| crystal | system | functional | result |
|---|---|---|---|
| gaseous InH2Ph | name: dihydrido(phenyl)indium | ωB97X-D3(BJ) | Hirshfeld charge q(In) 0.48 e; Hirshfeld atomic charge of each terminal H bound to the In centre -0.15 e; Hirshfeld charge on the phenyl ligand -0.18 e |
| gaseous InCp⁺ | doublet, cation of: (cyclopentadienyl)indium | ωB97X-D3(BJ) | Hirshfeld charge q(In) 0.66 e; net Hirshfeld charge on the C₅H₅ ligand 0.34 e; integrated spin density on the In atom (Hirshfeld partitioning) 0.06; total Hirshfeld spin population of the C5H5 fragment 0.94 |
| gaseous InMe | name: methylindium | ωB97X-D3(BJ) | Hirshfeld charge q(In) 0.28 e; Hirshfeld partial charge on the methyl (Me) ligand -0.28 e |
| gaseous InH3(py)⁻ | doublet, anion of: trihydrido(pyridine)indium | ωB97X-D3(BJ) | Hirshfeld charge q(In) 0.24 e; Hirshfeld atomic charge of each terminal H bound to the In centre -0.22 e; Hirshfeld charge on the pyridine ligand -0.59 e; integrated spin density on the In atom (Hirshfeld partitioning) 0.01; Hirshfeld ρs per terminal H at the central In 0; Hirshfeld spin population on the pyridine ligand 0.98 |
| gaseous InMe(SH) | name: methyl(sulfanyl)indium | ωB97X-D3(BJ) | Hirshfeld charge q(In) 0.38 e; Hirshfeld partial charge on the methyl (Me) ligand -0.15 e; Hirshfeld charge on the SH ligand -0.23 e; integrated spin density on the In atom (Hirshfeld partitioning) 0.67; Hirshfeld spin on the Me ligand 0.20; Hirshfeld spin population on the sulfanyl ligand 0.14 |
| gaseous InHMeCl | name: chlorohydrido(methyl)indium | ωB97X-D3(BJ) | Hirshfeld charge q(In) 0.59 e; Hirshfeld atomic charge of the terminal H on the In centre -0.12 e; Hirshfeld partial charge on the methyl (Me) ligand -0.14 e; Hirshfeld charge q(Cl) -0.32 e |
| gaseous InHI2⁻ | doublet, anion of: hydridodiiodoindium | ωB97X-D3(BJ) | Hirshfeld charge q(In) 0.04 e; Hirshfeld charge q(H) -0.19 e; Hirshfeld charge on each I atom -0.43 e; integrated spin density on the In atom (Hirshfeld partitioning) 0.67; integrated spin density on the H atom (Hirshfeld partitioning) 0.12; Hirshfeld spin density on each iodine atom 0.11 |
| gaseous In(O2CH)2 | name: bis(formato)indium | ωB97X-D3(BJ) | Hirshfeld charge q(In) 0.62 e; Hirshfeld charge on each formato ligand -0.31 e; integrated spin density on the In atom (Hirshfeld partitioning) 0.74; Hirshfeld spin population on each formato ligand 0.13 |
| gaseous InCl2(SMe)⁺ | doublet, cation of: dichloro(methanethiolato)indium | ωB97X-D3(BJ) | Hirshfeld charge q(In) 0.75 e; least positive Hirshfeld charge at a single Cl center -0.12 e; max. Hirshfeld charge on one Cl atom -0.11 e; Hirshfeld charge on the methanethiolato ligand 0.48 e; integrated spin density on the In atom (Hirshfeld partitioning) 0.03; Hirshfeld spin density on each chlorine atom 0.00 |
| gaseous InMe2(CH2tBu)⁺ | doublet, cation of: dimethyl(neopentyl)indium | ωB97X-D3(BJ) | Hirshfeld charge q(In) 0.73 e; stockholder (Hirshfeld) charge on each methyl ligand -0.04 e; Hirshfeld charge on the neopentyl ligand 0.35 e; integrated spin density on the In atom (Hirshfeld partitioning) 0.14; Hirshfeld ρs per Me ligand 0.05; Hirshfeld spin population on the neopentyl ligand 0.77 |
| gaseous InH2I⁻ | doublet, anion of: dihydridoiodoindium | ωB97X-D3(BJ) | Hirshfeld charge q(In) -0.09 e; Hirshfeld charge on each H atom -0.21 e; Hirshfeld charge q(I) -0.48 e; integrated spin density on the In atom (Hirshfeld partitioning) 0.76; Hirshfeld spin density on each hydrogen atom 0.08; integrated spin density on the I atom (Hirshfeld partitioning) 0.08 |
| gaseous InH(OiPr)⁺ | singlet, cation of: hydrido(isopropoxo)indium | ωB97X-D3(BJ) | Hirshfeld charge q(In) 0.98 e; Hirshfeld atomic charge of the terminal H on the In centre 0.00 e; q_Hirshfeld(OiPr) 0.02 e |
| gaseous InMe2(SiCl3)⁺ | doublet, cation of: dimethyl(trichlorosilyl)indium | ωB97X-D3(BJ) | Hirshfeld charge q(In) 0.69 e; stockholder (Hirshfeld) charge on each methyl ligand -0.02 e; Hirshfeld charge on the trichlorosilyl ligand 0.36 e; integrated spin density on the In atom (Hirshfeld partitioning) 0.18; Hirshfeld ρs per Me ligand 0.04; Hirshfeld spin population on the trichlorosilyl ligand 0.74 |
| gaseous In(OH2)⁻ | triplet, in loosely held pieces, anion of: aquaindium | ωB97X-D3(BJ) | Hirshfeld charge q(In) -0.83 e; integrated spin density on the In atom (Hirshfeld partitioning) 1.82 |
| gaseous InMe(nBu)⁻ | singlet, anion of: butyl(methyl)indium | ωB97X-D3(BJ) | Hirshfeld charge q(In) -0.16 e; Hirshfeld partial charge on the methyl (Me) ligand -0.40 e; Hirshfeld charge on the butyl ligand -0.44 e |
| gaseous InMe2(O2CH) | name: (formato)dimethylindium | ωB97X-D3(BJ) | Hirshfeld charge q(In) 0.65 e; stockholder (Hirshfeld) charge on each methyl ligand -0.15 e; Hirshfeld charge on the formato ligand -0.35 e |
| gaseous InHMe | name: hydrido(methyl)indium | ωB97X-D3(BJ) | Hirshfeld charge q(In) 0.34 e; Hirshfeld atomic charge of the terminal H on the In centre -0.16 e; Hirshfeld partial charge on the methyl (Me) ligand -0.19 e; integrated spin density on the In atom (Hirshfeld partitioning) 0.73; Hirshfeld spin population of the monatomic H ligand on the central In 0.12; Hirshfeld spin on the Me ligand 0.15 |
| gaseous InMe2(OiPr) | name: isopropoxodimethylindium | ωB97X-D3(BJ) | Hirshfeld charge q(In) 0.64 e; stockholder (Hirshfeld) charge on each methyl ligand -0.16 e; q_Hirshfeld(OiPr) -0.33 e |
| gaseous InMe(OtBu) | name: (tert-butoxo)(methyl)indium | ωB97X-D3(BJ) | Hirshfeld charge q(In) 0.43 e; Hirshfeld partial charge on the methyl (Me) ligand -0.13 e; t-butoxide ligand charge (Hirshfeld) -0.30 e; integrated spin density on the In atom (Hirshfeld partitioning) 0.63; Hirshfeld spin on the Me ligand 0.23; Hirshfeld spin population on the tert-butoxide ligand 0.14 |
| gaseous InH(OtBu)⁻ | singlet, anion of: (tert-butoxo)hydridoindium | ωB97X-D3(BJ) | Hirshfeld charge q(In) -0.13 e; Hirshfeld atomic charge of the terminal H on the In centre -0.27 e; t-butoxide ligand charge (Hirshfeld) -0.60 e |
| gaseous InHEt⁺ | singlet, cation of: ethylhydridoindium | ωB97X-D3(BJ) | Hirshfeld charge q(In) 0.95 e; Hirshfeld atomic charge of the terminal H on the In centre -0.04 e; Hirshfeld partial charge on the ethyl (Et) ligand 0.08 e |
| gaseous InCl(OH)2 | name: chlorodihydroxoindium | ωB97X-D3(BJ) | Hirshfeld charge q(In) 0.78 e; Hirshfeld charge q(Cl) -0.27 e; net charge of each hydroxo group from Hirshfeld population analysis -0.26 e |
| gaseous InCl2(OSiH3)⁻ | doublet, anion of: dichloro(siloxo)indium | ωB97X-D3(BJ) | Hirshfeld charge q(In) 0.33 e; Hirshfeld charge on each Cl atom -0.40 e; Hirshfeld charge on the siloxo ligand -0.53 e; integrated spin density on the In atom (Hirshfeld partitioning) 0.70; Hirshfeld spin density on each chlorine atom 0.10; Hirshfeld spin population on the siloxo ligand 0.08 |
| gaseous InMe(NMe3)⁺ | doublet, cation of: methyl(trimethylamine)indium | ωB97X-D3(BJ) | Hirshfeld charge q(In) 0.60 e; Hirshfeld partial charge on the methyl (Me) ligand -0.01 e; Hirshfeld charge on the trimethylamine ligand 0.41 e; integrated spin density on the In atom (Hirshfeld partitioning) 0.61; Hirshfeld spin on the Me ligand 0.30; Hirshfeld spin population on the trimethylamine ligand 0.08 |